Simulation summary

adsorbate-free Mo (110) facet, C atom (in C2H4; bonded to 2 H and C, and to 2 Mo of the surface) of the adsorbed product of the step Et* → CH2=CH2* + H* (earlier: Et is adsorbed alone), surface concentration Γ = 0.89 nm⁻² / RPBE ΔSCF on r2SCAN+rVV10 geometries (remark: the product may have lower forms) / C 1s XPS peak position on a Fermi-referenced binding-energy scale calibrated with one measured line 284.03 eV
adsorbate-free Cu (111) facet, C atom (bonded to H and 2 N) of intact adsorbed imidazole, surface concentration Γ = 1.14 nm⁻² / r2SCAN ΔSCF on r2SCAN+rVV10 geometries (remark: its lab check passed, but had no case like this) / C 1s XPS peak position on a Fermi-referenced binding-energy scale calibrated with one measured line 286.48 eV
bare, unpassivated (110) NiAl, C atom (bonded to 3 H and C; one of 3 alike) of intact adsorbed AlEt3, surface concentration Γ = 1.08 nm⁻² / r2SCAN ΔSCF on r2SCAN+rVV10 geometries (remark: its lab check passed, but had no case like this; the hole is probably overscreened in this small cell; a charge-transfer final state, so the main line may lie higher) / C 1s XPS peak position on a Fermi-referenced binding-energy scale calibrated with one measured line 284.39 eV
clean Si(100)-p(2×2) surface with asymmetric dimers, C atom (in C2F3O2; bonded to 2 O and C, and to Si of the surface) of reacted CF3COOH (split into C2F3O2 (on Si) and H (on Si)), surface concentration Γ = 0.85 nm⁻² / PBEsol ΔSCF on r2SCAN+rVV10 geometries (remark: other products may be lower) / BE(C 1s) relative to E$_{vac}$ of the surface prior to adsorption (single-line experimental calibration) 292.06 eV
gaseous bis(1-dimethylamino-2-propoxo)nickel (Ni(dmap)2), C atom (bonded to 3 H and N; one of 4 alike), one molecule in free space / PBEsol ΔSCF on r2SCAN+rVV10 geometries (remark: its lab check passed, but lacked some of these elements) / C 1s binding energy (referenced to the vacuum level, calibrated to one measured line) 291.01 eV / C 1s core-level shift with respect to C bound to 4 H atoms in gaseous CH$_4$ 0.17 eV
β-Si3N4(0001) with 6.0 NH2 and 6.0 NH per nm², C atom (in C5H13O2Si; bonded to 3 H and O; 2.1 Å above the adsorbate-free surface's top heavy atom) of the adsorbed product of the step N-H* + Si(nPr)(OMe)3 → N-Si(nPr)(OMe)2* + MeOH, coverage 0.67 per nm² / HSE06 ΔSCF on r2SCAN+rVV10 geometries (remark: its lab check passed, but had no case like this; the product may have lower forms) / BE(C 1s) relative to E$_{vac}$ of the surface prior to adsorption (single-line experimental calibration) 290.64 eV
hydroxylated (0001) surface of wurtzite ZnO with 5.6 bridging OH groups per nm², C atom (in C2H3O2; bonded to 2 O and C) of reacted acetic acid (split into C2H3O2 (on Zn) and H (on O)), surface concentration Γ = 0.92 nm⁻² / PBEsol ΔSCF on r2SCAN+rVV10 geometries (remark: the slab has an unscreened polarization field; the slab's own field lowers the top's lines by roughly 0.2 eV against the substrate's; other products may be lower; less sure, as electrons probably drifted into a level that the hole pulls down) / BE(C 1s) relative to E$_{vac}$ of the surface prior to adsorption (single-line experimental calibration) 291.76 eV
dried a-SiO$_2$ with strained, exposed Si atoms and 1.4 free OH groups per nm², C atom (in C2F3O2; bonded to 3 F and C) of reacted CF3COOH (split into C2F3O2 (on Si) and H (on O)), surface concentration Γ = 0.69 nm⁻² / r2SCAN ΔSCF on r2SCAN+rVV10 geometries (remark: its lab check passed, but had no case like this; one small patch, and a learned potential made the glass; the surface is metastable, as it has a lower form; other products may be lower) / BE(C 1s) relative to E$_{vac}$ of the surface prior to adsorption (single-line experimental calibration) 298.61 eV
bare amorphous InGaZnO4, C atom (in C3H9Si; bonded to 3 H and Si; one of 3 alike) of reacted SiMe3Cl (split into C3H9Si (on O) and Cl (on Zn)), coverage 0.86 per nm² / HSE06 ΔSCF on r2SCAN+rVV10 geometries (remark: its lab check passed, but had no case like this; one small patch, and a learned potential made the glass; other products may be lower) / BE(C 1s) relative to E$_{vac}$ of the surface prior to adsorption (single-line experimental calibration) 290.30 eV
bare NiSi(010), in the setting Pnma, whose b is the shortest axis, C atom (bonded to 3 H and C; one of 2 alike) of intact adsorbed iPrOH, coverage 0.89 per nm² / PBEsol ΔSCF on r2SCAN+rVV10 geometries (remark: its lab check passed, but had no case like this; the thin slab distorts; the surface is metastable, as it has a lower form; the hole is probably overscreened in this small cell) / C 1s XPS peak position on a Fermi-referenced binding-energy scale calibrated with one measured line 285.43 eV
hydroxylated α-Al2O3(0001), with 15.3 bridging OH per nm², C atom (bonded to 2 O and C) of intact adsorbed CF3COOH, coverage 0.73 per nm² / r2SCAN ΔSCF on r2SCAN+rVV10 geometries (remark: its lab check passed, but had no case like this; partly dissociated, with a bond stretched by over 18%; less sure, as electrons probably drifted into a level that the hole pulls down) / BE(C 1s) relative to E$_{vac}$ of the surface prior to adsorption (single-line experimental calibration) 293.61 eV
ZrO$_2$(-111) (monoclinic, hydroxylated, bridging OH at 4.5 nm⁻²), C atom (bonded to H and 2 C) of intact adsorbed acetylacetone (enol), surface concentration Γ = 0.75 nm⁻² / r2SCAN ΔSCF on r2SCAN+rVV10 geometries (remark: its lab check passed, but had no case like this; at best metastable, as a reacted form is lower; a bond of the surface opens) / BE(C 1s) relative to E$_{vac}$ of the surface prior to adsorption (single-line experimental calibration) 289.20 eV
adsorbate-free W (110) facet, C atom (bonded to O and 2 C, and to W of the surface; one of 2 alike) of intact adsorbed hexafluoroacetylacetone (enol), surface concentration Γ = 0.88 nm⁻² / PBEsol ΔSCF on r2SCAN+rVV10 geometries (remark: its lab check passed, but had no case like this) / C 1s XPS peak position on a Fermi-referenced binding-energy scale calibrated with one measured line 285.72 eV
fully oxygen-covered TiN(111), with the O adatoms extending the N sublattice and a third of them carrying H, C atom (bonded to 3 F and C; one of 2 alike) of intact adsorbed hexafluoroacetylacetone (enol), surface concentration Γ = 1.08 nm⁻² / r2SCAN ΔSCF on r2SCAN+rVV10 geometries (remark: its lab check passed, but had no case like this; an idealized termination; a bond of the surface opens) / C 1s XPS peak position on a Fermi-referenced binding-energy scale calibrated with one measured line 291.94 eV
gaseous bis(acetylacetonato)palladium (Pd(acac)2), C atom (bonded to H and 2 C; one of 2 alike), isolated molecule / RPBE ΔSCF on r2SCAN+rVV10 geometries (remark: its lab check passed, but lacked some of these elements) / C 1s binding energy (referenced to the vacuum level, calibrated to one measured line) 289.39 eV / C 1s core-level shift with respect to C bound to 4 H atoms in gaseous CH$_4$ -1.45 eV
bare, unpassivated (10-10) AlN, C atom (in C2H6N; bonded to 3 H and N; one of 2 alike) of the adsorbed product of the step SiMe3(NMe2) → SiMe3* + NMe2*, surface concentration Γ = 1.08 nm⁻² / HSE06 ΔSCF on r2SCAN+rVV10 geometries (remark: its lab check passed, but had no case like this; the product may have lower forms) / BE(C 1s) relative to E$_{vac}$ of the surface prior to adsorption (single-line experimental calibration) 289.96 eV
bare Ru(0001), C atom (bonded to 3 H and C; one of 3 alike) of intact adsorbed tBuNH2, coverage 0.99 per nm² / PBEsol ΔSCF on r2SCAN+rVV10 geometries (remark: its lab check passed, but had no case like this) / C 1s XPS peak position on a Fermi-referenced binding-energy scale calibrated with one measured line 284.52 eV
Ir(111) with a quarter monolayer of O adsorbed at fcc hollows in a (2×2) pattern, C atom (in C5MoO5; bonded to O, and to 3 Ir of the surface) of reacted Mo(CO)6 (split into C5MoO5 (on Ir and O) and CO (on Ir)), surface concentration Γ = 0.98 nm⁻² / PBEsol ΔSCF on r2SCAN+rVV10 geometries (remark: its lab check passed, but had no case like this; other products may be lower) / C 1s XPS peak position on a Fermi-referenced binding-energy scale calibrated with one measured line 285.72 eV
pristine C54 TiSi$_2$(001), C atom (bonded to O and Co, and to Si and Ti of the surface) of intact adsorbed CoCp(CO)2, surface concentration Γ = 0.64 nm⁻² / r2SCAN ΔSCF on r2SCAN+rVV10 geometries (remark: its lab check passed, but had no case like this; the thin slab distorts; the surface is metastable, as it has a lower form; at best metastable, as a reacted form is lower; a bond of the surface opens) / C 1s XPS peak position on a Fermi-referenced binding-energy scale calibrated with one measured line 285.13 eV
gaseous pentamethylcyclopentadiene (C5Me5H), C atom (bonded to H and 3 C), one molecule in free space / HSE06 ΔSCF on r2SCAN+rVV10 geometries / C 1s binding energy (referenced to the vacuum level, calibrated to one measured line) 290.26 eV / C 1s core-level shift with respect to C bound to 4 H atoms in gaseous CH$_4$ -0.58 eV
gaseous tris(acetylacetonato)rhodium (Rh(acac)3), C atom (bonded to H and 2 C; one of 3 alike), one molecule in free space / RPBE ΔSCF on r2SCAN+rVV10 geometries (remark: its lab check passed, but lacked some of these elements) / C 1s binding energy (referenced to the vacuum level, calibrated to one measured line) 289.10 eV / C 1s core-level shift with respect to C bound to 4 H atoms in gaseous CH$_4$ -1.74 eV
gaseous tetrakis(ethylmethylamido)zirconium (Zr(NEtMe)4), C atom (bonded to 3 H and C; one of 4 alike), one molecule in free space / HSE06 ΔSCF on r2SCAN+rVV10 geometries (remark: its lab check passed, but lacked some of these elements) / C 1s binding energy (referenced to the vacuum level, calibrated to one measured line) 290.09 eV / C 1s core-level shift with respect to C bound to 4 H atoms in gaseous CH$_4$ -0.75 eV
clean CoSi$_2$(111) with the surface stacking sequence Si/Co/Si, C atom (bonded to O and 2 C, and to Si of the surface) of intact adsorbed acetone, surface concentration Γ = 0.91 nm⁻² / PBEsol ΔSCF on r2SCAN+rVV10 geometries (remark: its lab check passed, but had no case like this; a bond of the surface opens) / C 1s XPS peak position on a Fermi-referenced binding-energy scale calibrated with one measured line 285.26 eV
bare, unpassivated (110) RuAl, C atom (in C12H13Ru; bonded to H and 2 C, and to Ru of the surface; one of 2 alike) of reacted (benzene)(1,3-cyclohexadiene)ruthenium (split into C12H13Ru (on Al and Ru) and H (on Ru)), surface concentration Γ = 1.00 nm⁻² / PBEsol ΔSCF on r2SCAN+rVV10 geometries (remark: its lab check passed, but had no case like this; other products may be lower) / C 1s XPS peak position on a Fermi-referenced binding-energy scale calibrated with one measured line 284.35 eV